When an O atom (bonded to 1 In, 1 Ga and 1 Zn at 1.85 to 2.13 Å) in InGaZnO₄ in the amorphous phase (quenched, defect-free, sample ID 1) is calculated with LAK on r2SCAN geometries (remark: such values missed their lab check; a learned potential made the glass), the C_Q (e²qQ/h) of ¹⁷O is 5.18 MHz.